First-principles data

Crystal	System	Method	Remark	Mean in-plane stress (positive if tensile) [GPa]
P42/nmc-phase HfO2 whose cation sites are 12.5% Gd and whose O sites are 3.12% vacant, the vacancies compensating the dopant	clamped to the polar phase's (001) plane at -2% biaxial strain, in its own lowest orientation, one quasi-random Hf28Gd4O62 cell	r²SCAN+rVV10	the tetragonal cell is distorted, and is tetragonal only on average	-6.2
tetragonal (P42/nmc) ZrO2 with La on 12.5% of the cation sites and compensating vacancies on 3.12% of the O sites	clamped to the polar phase's (111) plane at +2% biaxial strain, in its own lowest orientation, one quasi-random Zr28La4O62 cell	r²SCAN+rVV10	the tetragonal cell is distorted, and is tetragonal only on average	4.4